HSE gives the In_Mo defect in hexagonal MoTe2 a shortest In–Te separation, defect charge -2 of 2.85 Å and a distance of the In atom from the lattice site, charge -2 of 0.11 Å.